{"formula": "InGaZnO4", "sg": "P2/m", "case": "vacancy of Zn, Ga and Zn ordered in rows, charge -1, spin 1/2, about Cs symmetry, nucleus: Ga with 5 O at 1.85 to 2.18 Å, 4.46 Å from the atom with the most spin, mean of 2 alike", "xc": "PBEsol on HSE06 geometries", "remark": "this charge is never the stable one; the isotropic part lacks core polarization", "isotropic hf interaction constant a of ⁶⁹Ga [MHz]": -7.30, "axial hyperfine coupling constant b of ⁶⁹Ga (with A∥ = a + 2b) [MHz]": 0.30}
{"formula": "the aqueous cleavage of the Si-O bond of Si(OH)3-OH by HF2⁻", "case": "no further explicit waters, etchant at 1 mol/L, associative path", "xc": "PBE0-D3(BJ)/SMD//B3LYP-D4", "remark": "this method missed its lab check; with so few waters the separated reactants lie too high, so the etchant seems too reactive", "largest free energy barrier at 25 °C measured from the reactants or any preceding minimum [kJ mol⁻¹]": 44.7, "per-bond log10 TST rate (rate in s⁻¹) for 1 M etchant at T = 25 °C": 5.0}